Formula	System	Method	Remark	Result
O vacancy near the interface of amorphous HfO₂ on single-layer WSe₂	6.3 Å into the amorphous HfO2 from interface 1, total charge 0, reaction: among the atoms of the O vacancy + H2, a step that breaks Hf-O, Hf-O, Hf-O and Hf-H and forms Hf-H and Hf-O	HSE06+D3(BJ) + transition-state theory with a kT/h prefactor	one path at one site in one model; a more direct path may be much lower; the start differs between HSE06 and r2SCAN; not checked against measurements	common logarithm of the forward rate coefficient in s⁻¹, with zero-point correction, at 125 °C 10.3; common logarithm of the forward rate coefficient in s⁻¹, with zero-point correction, at 400 °C 11.6
Si₃H₈* → SiH₃SiHSiH₃* + H* step on a CoSi(100) slab with Co/Si termination and 1.3 iPr-amd per nm² already adsorbed	1.56 nm² cell, iPr-amd: N,N'-diisopropylacetamidinate	harmonic transition-state theory on optB88-vdW//rev-vdW-DF2	the same calculation in rev-vdW-DF2 missed its lab check on clean surfaces' barriers	log10(k_rev/s⁻¹) at 300 °C, per site at unit coverages 12.8; log10 of the probability of reaction per impinging gas molecule at 300 °C, provided the layer does not block it 0.0
gas-phase reaction PtF6 → PtF5 + F	-	CCSD(T)//PBE0-D3(BJ)	not checked against measurements; spin-orbit coupling is treated only roughly	enthalpy of reaction at 298 K 183.8 kJ mol⁻¹
GaN (gallium nitride)	Mn_Ga–P_N center, charge +2, spin 1, about C3v symmetry, nucleus: Ga with 4 N at 1.93 to 1.95 Å, 5.77 Å from the atom with the most spin, mean of 6 alike	r2SCAN on HSE06 geometries	-	e²qQ/h for ⁶⁹Ga -5.86 MHz; atomic spin population (Voronoi partitioning) 0.001 electrons